Task: estimate the HSE06 hybrid DFT result for an O vacancy near the interface of orthorhombic Hf0.5Zr0.5O2(100) on amorphous Al2O3 (5.9 Å into the orthorhombic Hf0.5Zr0.5O2 from interface 1, at a site bonded to 1 Hf + 2 Zr) (remark: one site in one model; a metastable level; this method missed its lab check; includes rebonding).
Answer: vertical transition level εv(-1 → -2) above the orthorhombic Hf0.5Zr0.5O2 valence band maximum 5.84 eV, lattice relaxation energy following the vertical -1 → -2 transition 0.87 eV, vertical transition level εv(-2 → -1) above the orthorhombic Hf0.5Zr0.5O2 valence band maximum 4.17 eV, lattice relaxation energy following the vertical -2 → -1 transition 0.81 eV and ΔQ = (Σ mi ΔR_i²)^½ between charge states -1 and -2 6.1 amu^½ Å